When NCCN(ads) → 2 CN(ads) on Rh(111) is calculated with harmonic transition-state theory on optB88-vdW//rev-vdW-DF2 (remark: the same calculation in rev-vdW-DF2 missed its lab check on barriers), the log10 k<sub>fwd</sub> (s⁻¹) at 200 °C is 5.2, the log10 k<sub>fwd</sub> (s⁻¹) at 300 °C is 6.5, the log10 k<sub>fwd</sub> (s⁻¹) at 400 °C is 7.5 and the log10 of the reverse rate constant in s⁻¹ at 300 °C, per site at unit coverages is 0.8.
When the gas-phase dissociation SrCl⁺ → Sr + Cl⁺ is calculated with ωB97M-V//ωB97X-D3(BJ) (remark: not checked against measurements), the dissociation energy (T = 0 K) is 11.64 eV.